{"compound": "ZnAlBO4", "space_group": "I-4", "system": "+1.6% biaxial strain in the (001) plane, other dimensions held", "method": "DFT-LDA", "calculated smallest direct gap [eV]": 4.295}
{"compound": "CuMg2AlS4", "space_group": "I-4", "method": "r²SCAN+D4", "remark": "doubtful", "hole mass (harmonic mean over directions) [m_e]": 1.823}
{"compound": "MnAu4", "space_group": "I4/m", "lab value": "a = 6.45, c = 4.03 Å (D1a), density 16.7 g/cm³ (ordered tetragonal)", "method": "r²SCAN", "lattice constant a [Å]": 6.521, "lattice constant c [Å]": 4.007, "density [g/cm³]": 16.43, "mean distance to the nearest neighbour [Å]": 2.850}
{"compound": "GaAlLu2N4", "space_group": "C2/m, #12", "method": "PET-MAD-S 1.6 (machine-learned potential)", "remark": "without LO-TO splitting", "highest zone-center phonon frequency [cm-1]": 673}
{"compound": "PdRuYSi2", "space_group": "I-4m2, #119", "method": "r²SCAN+SOC", "volume [Å³/atom]": 16.5}
{"compound": "AlLaSe2", "space_group": "P21/m, #11", "method": "GGA-PBEsol", "bulk modulus [GPa]": 63}
{"compound": "TaAlBa2O6", "space_group": "Fm-3m, #225", "system": "pressure: 10 GPa", "method": "evGW0@PBEsol", "calculated band gap [eV]": 5.63}
{"compound": "Nb2TiSi2C5", "space_group": "P3m1, #156", "method": "HSEsol", "density of states within about 0.2 eV of the Fermi level [states/eV per atom]": 0.324}
{"compound": "SnPb5S2Te4", "space_group": "Pm, #6", "system": "-3.6% biaxial strain parallel to (100), zero out-of-plane strain", "method": "r²SCAN", "remark": "without LO-TO splitting", "highest zone-center phonon frequency [cm-1]": 195}
{"compound": "Al4PAsSb2", "space_group": "R3m, #160", "system": "sheared by +2.4% between the [1-100] and [11-20] axes", "method": "r²SCAN", "lowest optical phonon at the zone centre (negative if imaginary) [cm⁻¹]": 46.87}
{"compound": "ordered Sc0.75Ga0.25N", "space_group": "Cmmm, #65", "system": "-1.5% biaxial strain parallel to (010), zero out-of-plane strain", "method": "r²SCAN", "lowest optical phonon at the zone centre (negative if imaginary) [cm⁻¹]": 92.35}
{"compound": "Sc2CrS4", "space_group": "C2/m", "method": "PET-OMat-S (machine-learned potential)", "remark": "without LO-TO splitting", "highest zone-center phonon frequency [cm-1]": 309}